First-principles data

Calculations on Y$_{2}$TeO$_{6}$ in P2$_{1}$2$_{1}$2$_{1}$ with r2SCAN yield a F$_{vib}$ including zero-point energy at 50 K of 69 meV per atom, a F$_{vib}$ including zero-point energy at 100 K of 67 meV per atom, a F$_{vib}$ including zero-point energy at 200 K of 59 meV per atom, a F$_{vib}$ including zero-point energy at 298 K of 43 meV per atom, a F$_{vib}$ including zero-point energy at 600 K of -40 meV per atom and a F$_{vib}$ including zero-point energy at 1000 K of -206 meV per atom.

Calculations on electron transport in ZrP$_{2}$Se$_{6}$ in R3 with r2SCAN+SOC yield an absolute Seebeck coefficient S(T = 300 K) at doping level N = 1e+18 cm⁻³ of -659 μV/K, an absolute Seebeck coefficient S(T = 300 K) at doping level N = 1e+19 cm⁻³ of -462 μV/K, an absolute Seebeck coefficient S(T = 300 K) at doping level N = 1e+20 cm⁻³ of -269 μV/K and an absolute Seebeck coefficient S(T = 300 K) at doping level N = 1e+21 cm⁻³ of -101 μV/K.